First-principles data

Crystal & Space group & System & Method & Result \\
\hline
GaB$_{4}$As$_{3}$PSb & #1 & - & hybrid DFT (HSE06) & directionally averaged hole effective mass (harmonic mean) 0.233 m_0; alloy formation enthalpy from the I-4 parent compounds GaB$_{4}$P$_{4}$Sb and GaB$_{4}$As$_{4}$Sb 1.670 meV/atom \\
Zr$_{2}$Ni$_{2}$GeSb(110) slab & #122 & film thickness 6.3 Å & DFT (r2SCAN) & surface energy σ 1.6 J m-2 \\
Pb$_{2}$CdSe$_{2}$Te & #164 & neutral Te$_{\mathrm{Pb}}$ center, calculated in a cell of 24 atoms & HSEsol & theoretical widest DOS gap near the Fermi level E$_{F}$ 0.799 eV; theoretical highest occupied to lowest unoccupied eigenvalue gap 0.799 eV \\
Mo4SSe2Te5 & Cm & - & DFT (r2SCAN) & theoretical widest DOS gap near the Fermi level E$_{F}$ 0.788 eV; theoretical highest occupied to lowest unoccupied eigenvalue gap 0.788 eV \\